[ωB97M-V//r2SCAN+rVV10] SiH3(NiPr2) adsorbed on bare GaAs(110), coverage 0.74 per nm², intact (remark: the same calculation in r2SCAN+rVV10 missed its lab check): binding energy to the surface (negative if bound) = -0.86 eV
[HSE06] 4H-SiC [P63mc, hexagonal], S-S pair (S_C–S_C), 4H polytype, charge +1, spin 1/2, on the hexagonal site of C and the quasi-cubic site of C, about Cs symmetry, nucleus: C with 4 Si at 1.88 to 1.89 Å, 3.56 Å from the atom with the most spin, mean of 2 alike: A(¹³C) principal value (smallest in magnitude) = 25.9 MHz, principal ¹³C hyperfine coupling constant of intermediate magnitude = 26.0 MHz, largest-magnitude principal component of the carbon-13 HFC tensor = 26.7 MHz, core contribution to A_iso(¹³C) = 0.71 MHz
[PBEsol on HSE06 geometries] amorphous Al2O3 on amorphous In3GaZn2O8, model's 2 O atoms bonded to three Al and one Zn in the amorphous Al2O3 in a stack (remark: atoms' shifts narrowly missed their lab check; one small model of the interface): mean O 1s chemical shift (initial state) from the average binding energy in the bulk-like region of the amorphous Al2O3 = 0.18 eV, lowest initial-state shift ΔE_B of the O 1s level relative to its mean in the interior of the amorphous Al2O3 = 0.17 eV, max initial-state ΔE_B(O 1s) relative to the average E_B inside the amorphous Al2O3 = 0.18 eV
[HSE06] regular Si atom (as a self-trapping site) near the interface of HfO2/SiO2 on Si(110), 0.9 Å into the amorphous SiO2 from interface 2, the first interface of SiO2 with HfO2, at a site bonded to 4 O, Fermi level at the VBM of Si (remark: one site in one model; not checked against measurements): E_f(q = 0) relative to the neutral as-built site = 0.00 eV
[HSE06] monoclinic (P21/c) HfO2 with Se on 1.56% of the anion sites, supercell of Hf32O63Se, σ_ij = 0 for all components: ⟨ε^S⟩, static relative permittivity = 17.8, minimum principal value of the static relative permittivity tensor at fixed strain = 14.9, middle eigenvalue of the static dielectric tensor at fixed strain = 18.3, greatest principal value of the static relative permittivity tensor at zero strain change = 20.2
[HSE06] substitutional Cl on the O site in amorphous In-Zn-O (In:Zn = 1:5), site average (remark: a learned potential made the glass; not checked against measurements; some sites trap no further electrons; some of its traps are shallow in r2SCAN, and may ionise in a larger cell): transition level ε(1+/1-) measured down from the CBM = -1.17 eV
[harmonic transition-state theory on r2SCAN+rVV10//rev-vdW-DF2] reaction HfHCp(NH)Cl* → HfHCp(NH)* + Cl* on Hf/N-terminated HfN(100) (remark: the same calculation in rev-vdW-DF2 missed its lab check on barriers): log10(k_1/s⁻¹), forward step, T = 200 °C = 9.8, log10(k_1/s⁻¹), forward step, T = 300 °C = 10.3, log10(k_1/s⁻¹), forward step, T = 400 °C = 10.6, log10 of the backward rate constant in site⁻¹ s⁻¹ at 300 °C and unit coverages = 9.1
[PBEsol on rescaled r2SCAN geometries] additional Br atom in a-Ru50Ta50, in one cell, at the highest saddle of the easiest endless path, with nearby atoms Ru 2.36, Ru 2.42, Ta 2.54, Ta 2.54, Ta 2.61, Ta 2.64 Å away, without zero-point energy (remark: not checked against measurements; a site's energy may be too low, if the glass itself settled; for H in metallic glasses such barriers are mostly above the measured ones; a learned potential made the glass): activation energy of the diffusion coefficient = 2.88 eV
[r2SCAN] amorphous indium zinc oxide with an atomic In:Zn ratio of 2:1, O atom (bonded to 1 In and 3 Zn; 2.62 Å from the defect) at an O vacancy with one H 3.8 Å away (charge -1; as H on metal; the missing O was bonded to 3 In and 1 Zn; the metals nearest to the vacant site are Zn at 1.8 Å, In at 1.8 Å, In at 2.2 Å, Zn at 2.9 Å and In at 3.2 Å) (remark: such values missed their lab check; a learned potential made the glass; it may ionize in a larger cell; metals trap two of the electrons, and in HSE06 such forms are almost never as stable as charge +1; the sign means little, as η is near 1): ¹⁷O NMR quadrupolar coupling parameter C_Q = 2.00 MHz, η (EFG) = 0.99
[r2SCAN] tetragonal In [I4/mmm, tetragonal], body-centred tetragonal structure, in shear on (011) along [1-11], other stresses relaxed (remark: in r2SCAN the structure is unstable, or nearly so, even before it's strained; so low a stress is rough, and there may be a later peak): shear stress (true) at 1.4% applied shear strain = 0.07 GPa, shear stress (true) at 3.5% applied shear strain = 0.15 GPa, shear stress (true) at 5.2% applied shear strain = 0.20 GPa, shear stress (true) at 6.1% applied shear strain = 0.22 GPa, shear stress (true) at 7% applied shear strain = 0.23 GPa, shear stress (true) at 7.4% applied shear strain = 0.23 GPa
[B3LYP-D4/C-PCM] second transition state in the aqueous cleavage of the Hf-O bond of Hf(OH)3-OZr(OH)3 (a cluster model of doped or mixed HfO2) by HF, 3 further explicit waters, etchant at 1 mol/L, a path on which the metal first binds the new group; at this point: Hf-O breaks: absolute value of the imaginary frequency = 86 1/cm
[DD-r2SCAN] diamond cubic Si [Fd-3m, cubic], C-S pair (C_Si–S_Si), ground-state configuration in each charge state: lowest principal value of the elastic dipole tensor for q = +1, E_F = E_VBM (positive = expansive) = -16.9 eV, intermediate principal double-force moment of the defect (elastic dipole, positive = expansive), charge +1, Fermi level at the top of the valence band = -16.9 eV, largest principal value of the elastic dipole tensor in charge state +1 with the Fermi level at the VBM (positive for lattice expansion) = 3.2 eV